Simulation summary

| formula | symmetry | functional | result |
|---|---|---|---|
| Cr6CN3 | P1 | r2SCAN meta-GGA | plasma frequency 1.07 eV; v_F,rms 1.41 ×10⁵ m/s; figure of merit ρ_0λ 64.9 ×10⁻¹⁶ Ω m²; lowest plasma frequency ω_p 0.76 eV; plasma frequency along the direction where it is highest 1.41 eV; ρ_0λ along the best axis 38.6 ×10⁻¹⁶ Ω m² |
| PbRe2O6 | R-3m | r2SCAN meta-GGA | DOS at the Fermi level 0.26 per eV per atom |